First-principles data

W impurity at the fcc-Cu Σ13(431)[-111] STGB (Cu substitutional site, 1.3 Å off the boundary plane, 1 solute/0.98 nm²) was studied in r²SCAN (remark: this method missed its lab check), where its segregation energy from a substitutional site in bulk Cu (negative if bound) equals -0.23 eV.
Within r²SCAN, Hf at the Cu/TaN coincidence phase boundary, (111) plane of Cu against the Ta-terminated (0001) plane of WC-type TaN (substituting for Cu 1.1 Å from the interface plane, one solute atom per 0.66 nm², matched at 4:3 surface cells, rotated by 30°, TaN strained by -0.6% and -0.6%) (remark: not checked against measurements; an idealized interface, with no sites tried inside the TaN) is found to have a segregation energy from a substitutional site in bulk Cu (negative if bound) of 0.26 eV.